Q: What does optB88-vdW//r²SCAN+rVV10 give for bis(acetylacetonato)dicarbonylruthenium adsorbed on amorphous WO3 with 4.1 × 10¹⁴ OH/cm² (model of W native oxide) (cell footprint 1.46 nm²) (remark: not checked against measurements; one patch of a glass that a learned potential made)?
A: The energy change on adsorption of the intact molecule (negative if bound) is -1.50 eV.

Q: What does HSE06 give for V_O in a-In-Ga-Zn-O (In:Ga:Zn = 3:2:1) (averaged across samples, EF at the CBM, relative to half the O2 energy) (remark: a learned potential made the glass; not checked against measurements)?
A: The E_form,min + E_mig (long-range), charge +2 is 3.31 eV.